| Formula | Symmetry | Method | Remark | Result |
|---|---|---|---|---|
| monoclinic LaTaO4 | P21/c | AM05 | doubtful: it includes the strain energy of another functional's geometry | enthalpy of formation -3.2 eV atom⁻¹ |
| scandium aluminum nitride (ScAlN2) | R3m | PBE | - | crystallographic density Dx 3.281 g/cc; mean nearest-neighbour distance 1.961 angstrom; unit-cell parameter a 3.277 angstrom; cell length c 16.32 angstrom; average distance from the Al site to its 4 nearest neighbors 1.964 angstrom |
| yttrium iron aluminum silicide (YFe3AlSi) | P63/mmc | MACE-MPA-0 (machine-learned potential) | - | VRH shear modulus G 81.66 GPa; modulus of elasticity (Hill average) 200.5 GPa; elastic tensor component C11 223.9 GPa; elastic tensor component C12 82.62 GPa; elastic tensor component C13 63.78 GPa; elastic tensor component C33 236.7 GPa |
| copper indium gallium sulfide (CuIn4GaS8) | F-43m | PET-OMAD-S (machine-learned potential) | - | V/N 21 Å^3/atom |
| Rb3NbO8 | I-42m | PBE | - | V/N 18 Å^3/atom |
| Pb2ZrGeO6 | Amm2 | r2SCAN | - | total (electronic + ionic) dielectric constant 49 |
| sodium lithium tantalum oxide (NaLiTa2O6) | P4/mmm | RPBE | doubtful | conduction-band effective mass 0.41 mₑ |
| zirconium titanium oxide (Zr4TiO10) | R-3m | rigid-ion Morse (force field) | - | bulk modulus B0 285 GPa |